Simulation summary

ZrSn3SSe7 [P1], neutral Se-on-Sn antisite (site 1 of 3), 24-atom cell | rVV10 | computed gap between filled and empty levels 0.000 eV
MgSn4Te5 [C2/m] | HSE | computed gap between filled and empty levels 0.132 eV
InAl₂As₃ [Cc, #9], Ti on the Al site (site 1 of 2), on 1 of 12 sublattice sites | HSE | computed gap between filled and empty levels 1.801 eV | net spin moment of the cell 1 μB | largest spin moment on one atom 0.890 μB
Sn₈Ge₂S₉Se [P1, #1], neutral S-on-Sn antisite (site 5 of 8), 40-atom host supercell | r²SCAN | computed gap between filled and empty levels 0.000 eV
Cu3N [Pm-3m], V substituting for Cu, 1 in 24 | HSEsol (remark: doubtful: the moment doesn't fit the electron count, so bands are partly filled on this k-mesh) | computed gap between filled and empty levels 0.000 eV | net spin moment of the cell 2.5 μB | largest spin moment on one atom 2.091 μB
BaV₃O₈ [P2₁/m, #11] | r²SCANh | computed gap between filled and empty levels 2.167 eV | largest spin moment on one atom 0.754 μB
ilmenite-type CuVO₃ [R3̄, #148], Sb on the Cu site, on 1 of 8 sublattice sites | RS-DDH (remark: doubtful: the step to a band edge, which was taken from another method's bands, may not hold here) | computed gap between filled and empty levels 0.000 eV
Ti2SnPtS8 [P3m1], neutral Sn-on-S antisite (site 5 of 8), 36-atom cell | HSE | computed gap between filled and empty levels 0.000 eV